DFT results

compound  space group  system  functional  DMFT magnetic-ion character of the band-edge states (lesser of the two edge values, 0 if there is no gap or a broad band defines it) [%]
tetragonal FeLiAs  P4/nmm  double counting: fixed, kelvin: 600  PBEsol+DMFT at 600 K with a fixed double counting  0.0
Y6Co6Ni16Sn  Fm-3m  double counting: fixed, kelvin: 600  PBEsol+DMFT at 600 K with a fixed double counting  0.0
layered perovskite RuSr₂O₄  I4/mmm  double counting: following, kelvin: 600  PBEsol+DMFT at 600 K  0.0
MgCo2Sn  Fm-3m  double counting: fixed, kelvin: 600  PBEsol+DMFT at 600 K with a fixed double counting  0.0